Simulation summary

Within r2SCAN meta-GGA, a neutral vanadium-on-Hf antisite (next to 12 Fe, 1 Hf and 3 V) in Hf₃VFe₈ (R3m) (supercell of 36 atoms) (remark: doubtful) is found to have a mean outward shift of the defect site's first shell of neighbours of -0.042 Å and a largest shift of a host atom of 0.152 Å. A neutral Ba vacancy (site 2 of 2) in Ba3ScFe2O9 (P-3m1) (30-atom cell) was studied in r2SCAN meta-GGA, where its mean outward shift of the defect site's first shell of neighbours equals 0.024 Å and its largest shift of a host atom equals 0.179 Å. Within r2SCAN meta-GGA, a neutral Cu-on-Pd antisite (CuPd) (site 2 of 7) in Pd₁₄CuBi (Amm2) (supercell of 32 atoms) is found to have a mean outward shift of the defect site's first shell of neighbours of -0.032 Å and a largest shift of a host atom of 0.051 Å. Within r2SCAN meta-GGA, a neutral Hf-on-Nb antisite in Hf4NbN4 (I4/m) (36-atom cell) is found to have a mean outward shift of the defect site's first shell of neighbours of -0.015 Å and a largest shift of a host atom of 0.029 Å. Within r2SCAN meta-GGA, a neutral Sb vacancy (site 3 of 6) in In2GaSb3 (P3m1) (36-atom cell) is found to have a mean outward shift of the defect site's first shell of neighbours of -0.736 Å and a largest shift of a host atom of 2.943 Å. Within r2SCAN meta-GGA, a neutral vacancy on the Se sublattice (VSe) (site 3 of 4) in Cd₃SSe₂ (P3m1) (supercell of 36 atoms) is found to have a mean outward shift of the defect site's first shell of neighbours of -0.480 Å and a largest shift of a host atom of 0.758 Å. A neutral Ga vacancy in La3In3Ga (P-1) (28-atom cell) was studied in r2SCAN meta-GGA, where its mean outward shift of the defect site's first shell of neighbours equals -0.029 Å and its largest shift of a host atom equals 0.226 Å. Within r2SCAN meta-GGA, a neutral V-on-Ta antisite in TaVAl (Imma) (36-atom cell) is found to have a mean outward shift of the defect site's first shell of neighbours of -0.013 Å and a largest shift of a host atom of 0.023 Å. A neutral vacancy on the O sublattice (VO) (site 6 of 6) in Mg₂Al₃GaO₈ (Cm) (supercell of 56 atoms) was studied in HSE06 hybrid DFT, where its mean outward shift of the defect site's first shell of neighbours equals 0.007 Å and its largest shift of a host atom equals 0.088 Å. Within r2SCAN meta-GGA, a neutral Na-on-Ca antisite (NaCa) in NaCaLuH₆ (P6̄) (supercell of 54 atoms) is found to have a mean outward shift of the defect site's first shell of neighbours of 0.080 Å and a largest shift of a host atom of 0.120 Å. Within r2SCAN meta-GGA, a neutral Sc vacancy in ScPt2Zn (I4/mmm) (32-atom cell) is found to have a mean outward shift of the defect site's first shell of neighbours of -0.072 Å and a largest shift of a host atom of 0.166 Å. Within r2SCAN meta-GGA, a neutral H vacancy in CaCdPH (P63mc) (32-atom cell) is found to have a mean outward shift of the defect site's first shell of neighbours of -0.176 Å and a largest shift of a host atom of 0.176 Å.